Calculated properties

When the reaction O-Hf(OiPr)3* → O-HfH(OiPr)2* + Me2C=O (β-hydride elimination; following O-H* + Hf(OiPr)4 → O-Hf(OiPr)3* + iPrOH; the grafted Hf is bonded to one O and one OH of the surface) on α-cristobalite SiO2(101) with a single-silanol density of 4.9 nm⁻² (1.63 nm² supercell) is calculated with HSE06-D3(BJ)//r2SCAN+rVV10 (remark: not checked against measurements), the Ea is 1.77 eV, the back-reaction barrier from the surface-bound products is 0.04 eV and the largest energy rise from any state to any later state along the reaction coordinate, including product desorption is 2.66 eV.
When the reaction Ge-H* + Ti(OiPr)4 → Ge-Ti(OiPr)3* + iPrOH (ligand exchange on a hydrogen-ended surface) on Ge(100)-2×1 with both atoms of every dimer capped by a single H (1.28 nm² surface cell) is calculated with RPBE//r2SCAN+rVV10 (remark: not checked against measurements; crowded by its periodic images; the saddle may be that of another motion), the activation energy from the adsorbed state is 0.78 eV, the energy of the transition state above the separated reactants is 1.28 eV and the reverse barrier height with respect to the products in their adsorbed state is -0.09 eV.
We ran HSE06-D3(BJ)//r2SCAN+rVV10 with a ωB97M-V cluster correction on the reaction Si-H* + AlEt3 → Si-Et* + AlHEt2 (ligand's swap with surface hydrogen) on H/Si(100)-(2×1) with one H at each end of every dimer (1.18 nm² supercell) (remark: not checked against measurements) and found that its activation energy from the adsorbed state is 1.06 eV, its ΔETS (vs. separated reactants) is 0.32 eV, its back-reaction barrier from the surface-bound products is 1.10 eV and its largest energy rise from any state to any later state along the reaction coordinate, including product desorption is 1.06 eV.